{"formula": "AgB2LiS4", "sg": "No. 82", "xc": "LAK", "energy of mixing from LiBS2 and AgBS2 in the I-42d structure [meV/atom]": 8.085}